Calculated properties

Nb2S3Se (space group P3m1) by PBE+D3(BJ) → lattice parameter along the a axis 3.335 Å, lattice parameter c 24.23 Å
SnGe3Se3Te (space group Pm), P substituting for Se (next to 3 Ge), 16.7% P by rev-vdW-DF2 → lattice parameter along the a axis 4.646 Å, b 3.905 Å, lattice parameter c 11.04 Å, mean distance between the dopant and its 3 nearest neighbours 2.458 Å, change in cell volume per atom -2.744 %
NaAsH6 (space group R-3m) by PBE → lattice parameter along the a axis 6.549 Å, lattice parameter c 6.161 Å, density 2.263 g cm⁻³, mean NN distance 1.742 Å, mean interatomic distance between arsenic and its 6 nearest neighbouring atoms 1.641 Å
Si2GeSn (space group P3m1) by r2SCAN → lattice parameter along the a axis 4.072 Å, lattice parameter c 6.745 Å
TaRu (space group R-3m) by PBEsol → lattice parameter along the a axis 2.916 Å, lattice parameter c 12.82 Å
W3GeSi5 (space group Fmm2), Ga dopant on a Si site (next to 3 Ge, 2 Si and 5 W), 1 in every 15 substituted by PBEsol → lattice parameter along the a axis 4.558 Å, b 13.67 Å, lattice parameter c 7.913 Å, mean distance between the dopant and its 10 nearest neighbours 2.654 Å, change in cell volume per atom 0.617 %
Ti2NbTa2C5 (space group C2/m), B dopant on a C site (next to 1 Nb, 2 Ta and 3 Ti), B doping level: 6.67% by PBE → lattice parameter along the a axis 10.40 Å, b 3.139 Å, lattice parameter c 7.675 Å, mean distance between the dopant and its 6 nearest neighbours 2.237 Å, change in cell volume per atom 0.588 %
HfPtSi2 (space group Pmc2_1), Au dopant on a Pt site, (010) biaxial strain ε∥ = -1.2% (ordered-cell indexing), 12.5% Au by PBE → lattice parameter along the a axis 3.120 Å, b 6.927 Å, lattice parameter c 6.082 Å, mean distance between the dopant and its 6 nearest neighbours 2.621 Å, change in cell volume per atom 0.374 %
In2Ga3As5 (space group R3m), Bi dopant on an As site (site 3 of 5), Bi doping level: 20% by PBEsol → lattice parameter along the a axis 4.174 Å, lattice parameter c 52.84 Å, mean distance between the dopant and its 4 nearest neighbours 2.823 Å, change in cell volume per atom 6.758 %
hcp K by PBE (remark: doubtful) → lattice parameter along the a axis 4.675 Å, lattice parameter c 7.626 Å, mean NN distance 4.672 Å, shortest interatomic contact 4.672 Å
Co2FeAl (space group Fm-3m), Ni substituting for Fe, 1 in 8 by PBE → lattice parameter along the a axis 5.694 Å, mean distance between the dopant and its 8 nearest neighbours 2.465 Å, change in cell volume per atom -0.181 %
Ge3SiO8 (space group Cmmm) by PBE → lattice parameter along the a axis 6.249 Å, b 6.268 Å, lattice parameter c 5.723 Å
Pb2SSe (space group P4mm), Sn substituting for Pb (next to 2 S and 4 Se), 1 in 16 by PBEsol → lattice parameter along the a axis 4.242 Å, lattice parameter c 6.014 Å, mean distance between the dopant and its 6 nearest neighbours 2.969 Å, change in cell volume per atom -0.203 %
CdInAlO4 (space group R3m), Cl dopant on an O site (site 2 of 4), (0001) biaxial strain ε∥ = +1.5% (ordered-cell indexing), 25% Cl by PBEsol → lattice parameter along the a axis 3.370 Å, lattice parameter c 31.77 Å, ⟨dNN⟩ at the dopant site 2.528 Å, change in cell volume per atom 19.26 %
cubic KNbO3 by PBE → lattice parameter along the a axis 4.026 Å, density 4.582 g cm⁻³, mean NN distance 2.180 Å, mean interatomic distance between niobium and its 6 nearest neighbouring atoms 2.013 Å; vs measured: a = 4.022 Å (cubic, phase above 435 C), density = 4.634 g/cm³ (cubic perovskite, calculated from crystal structure)
alpha-BeCl2 (space group Ibam), Se dopant on a Cl site, Se doping level: 5% by r2SCAN+D3(BJ) → lattice parameter along the a axis 5.120 Å, b 9.799 Å, lattice parameter c 5.211 Å, mean distance between the dopant and its 2 nearest neighbours 2.207 Å, change in cell volume per atom 0.888 %
ScTiC2 (space group R-3m), Hf substituting for Sc, 14.3% Hf by PBEsol → lattice parameter along the a axis 3.137 Å, lattice parameter c 15.55 Å, mean distance between the dopant and its 6 nearest neighbours 2.265 Å, change in cell volume per atom -0.083 %
Ga2AlN3 (space group P3m1), C dopant on a N site (site 1 of 6), 1 in every 24 substituted by PBEsol → lattice parameter along the a axis 3.158 Å, lattice parameter c 15.46 Å, mean distance between the dopant and its 4 nearest neighbours 1.956 Å, change in cell volume per atom 0.540 %
MgHg2Zn3S6 (space group Cm), Cu dopant on a Zn site (site 3 of 3), 1 in every 6 substituted by PBE → lattice parameter along the a axis 20.78 Å, b 3.952 Å, lattice parameter c 6.563 Å, mean distance between the dopant and its 4 nearest neighbours 2.306 Å, change in cell volume per atom -1.005 %
CrF3 (space group R-3c), O dopant on a F site, 1 in every 24 substituted by PBE → lattice parameter along the a axis 5.033 Å, lattice parameter c 13.31 Å, mean distance between the dopant and its 2 nearest neighbours 1.785 Å, change in cell volume per atom -0.964 %
SnO2 (space group P3_121), Ga dopant on a Sn site, Ga doping level: 16.7% by PBE → lattice parameter along the a axis 5.316 Å, lattice parameter c 6.057 Å, mean distance between the dopant and its 4 nearest neighbours 1.882 Å, change in cell volume per atom -13.92 %
GeSe2 (space group Fdd2) by PBE → lattice parameter along the a axis 11.77 Å, b 24.15 Å, lattice parameter c 8.549 Å, density 3.782 g cm⁻³, mean NN distance 2.396 Å, shortest interatomic contact 2.395 Å; vs measured: GeSe2 (amorphous): density = 4.22 g/cm³
In2Ga2SSe3 (space group P3m1), As substituting for Se (site 3 of 3), 16.7% As by PBE+D3(BJ) → lattice parameter along the a axis 3.883 Å, lattice parameter c 15.94 Å, mean distance between the dopant and its 3 nearest neighbours 2.396 Å, change in cell volume per atom -0.281 %
ZrSnS2Se2 (space group Pm) by PBE+D3(BJ) → lattice parameter along the a axis 5.927 Å, b 3.692 Å, lattice parameter c 6.556 Å, density 5.001 g cm⁻³, mean NN distance 2.581 Å, β angle of the conventional unit cell 91.47 °
W3MoO12 (space group P4), Ta dopant on a W site (site 2 of 3), 1 in every 6 substituted by PBEsol → lattice parameter along the a axis 5.348 Å, lattice parameter c 7.862 Å, mean distance between the dopant and its 5 nearest neighbours 1.929 Å
Sn2Si3Ge5 (space group Cm) by PBE → lattice parameter along the a axis 13.64 Å, b 4.128 Å, lattice parameter c 10.11 Å
Mo4Se5S3 (space group Cm), P dopant on a Se site (site 2 of 5), P doping level: 20% by r2SCAN+D3(BJ) → lattice parameter along the a axis 25.74 Å, b 3.257 Å, lattice parameter c 5.632 Å, mean distance between the dopant and its 3 nearest neighbours 2.388 Å, change in cell volume per atom -2.344 %
ScInN2, thin (11-20)-oriented layer, approximately 7 Å thick by PBEsol → lattice parameter along the a axis 5.461 Å, b 6.124 Å, mean NN distance 2.055 Å, thickness excluding van der Waals radii 5.448 Å
Ga4P3As (space group Amm2) by r2SCAN → lattice parameter along the a axis 3.894 Å, b 7.786 Å, lattice parameter c 11.00 Å
beta-Si3N4 (space group P63/m), C substituting for N (site 1 of 2), 1 in 24 by PBEsol → lattice parameter along the a axis 7.668 Å, lattice parameter c 2.905 Å, mean distance between the dopant and its 3 nearest neighbours 1.809 Å, change in cell volume per atom 0.949 %
MoB2 (space group P6_3/mmc), C dopant on a B site (site 2 of 3), C doping level: 12.5% by PBE → lattice parameter along the a axis 2.958 Å, lattice parameter c 14.43 Å, mean distance between the dopant and its 3 nearest neighbours 1.708 Å, change in cell volume per atom -0.953 %
Li2NbBiO6 (space group R-3) by PBEsol → lattice parameter along the a axis 5.210 Å, lattice parameter c 14.31 Å